Compound; Symmetry; Theory; Result
tetragonal Ta-Fe-Ni compound TaFe3Ni12; P4/mmm; r2SCAN; "NN Fe–Ni separation 2.46 Å; shortest Ni–Ni bond length 2.49 Å; NN Ta–Ni separation 2.51 Å"
tetragonal Ni3InTe2 (nickel indium telluride); I4/mmm; r2SCAN; "volume magnetization μ_0M 0.094 T; electron spin polarisation at ε_F 0.0 %"
orthorhombic V-Ru-Zn compound V5Ru6Zn; Cmmm; r2SCAN; "V_zz at the Zn nucleus 0.46 ×10²¹ V/m²; quadrupole asymmetry parameter for zinc 0.91; magnitude of e²qQ/h at the Zn site 1.35 MHz; highest nuclear quadrupole resonance frequency of zinc 0.363 MHz"
hexagonal Cr2RhN (chromium rhodium nitride); P-6m2; r2SCAN; "V_zz at the Cr nucleus -1.81 ×10²¹ V/m²; quadrupole asymmetry parameter for chromium 0.15; magnitude of e²qQ/h at the Cr site 6.56 MHz; highest nuclear quadrupole resonance frequency of chromium 3.29 MHz; V_zz at the Rh nucleus -5.22 ×10²¹ V/m²; quadrupole asymmetry parameter for rhodium 0.18"
orthorhombic LaY4Sb5 (lanthanum yttrium antimonide); Immm; r²SCAN+rVV10; "ħω_p 1.94 eV; v_F,rms 6.39 ×10⁵ m/s; interconnect figure of merit ρλ 85.1 ×10⁻¹⁶ Ω m²; lowest free-carrier plasma energy 1.93 eV; highest plasma frequency ω_p in any direction 1.94 eV; resistivity scaling figure of merit ρλ for the best axis 84.5 ×10⁻¹⁶ Ω m²"
cryolite-type trisodium hexafluorochromate; -; r²SCAN+U; "band-gap shift per unit pressure 17.6 meV/GPa; computed volume deformation potential of the band gap a_V -0.95 eV; computed direct-gap volume deformation potential a_V -0.95 eV; logarithmic derivative of the magnetic moment with respect to volume 0.02; B 54.0 GPa"
tetragonal CaPd4SnP2 (calcium palladium tin phosphide); P4/mmm; r2SCAN; "Bader volume averaged over Ca sites 12.7 Å3; Bader volume averaged over Pd sites 19.1 Å3; Bader volume averaged over Sn sites 17.9 Å3; Bader volume averaged over P sites 17.1 Å3"
Cu3GeTe4; Pmn21; r²SCAN+rVV10; resistivity × MFP, worst axis 41.7 ×10⁻¹⁶ Ω m²